HSE06 predicts that the (100) surface of TiSiO4 (space group F-43m) (ending in half a plane of O over Ti, from the bulk band edges) has an ionisation energy of 8.53 eV.
r2SCAN predicts that the point defect Va_O^× in Ca4Nb2O9 (space group P2_1/c) (site 4e at 0.05 0.7 0.75, O-rich) has a formation energy of 6.48 eV.